La3Pd2Ag (R-3c), (11-20)-oriented surface, 7.7 Å thin film
functional: vdW-DF2
remark: doubtful: it includes the strain energy of another functional's geometry
surface energy γ: 0.68 J/m²

Ti2AlSn (P4/mmm), Hf_Ti defect, 1-in-16 replacement
functional: r2SCAN+D3(BJ)
substitution energy E_sub: 0.19 eV

alpha-Ge3N4
functional: hybrid DFT (HSE06)
calculated largest energy gap near the Fermi level: 3.828 eV
calculated energy separation between the highest filled and lowest empty states: 3.828 eV

NaLiTe (Pnma), (100)-oriented surface, 11.4 Å thin film
functional: MACE-MPA-0 (machine-learned potential)
surface energy γ: 0.52 J/m²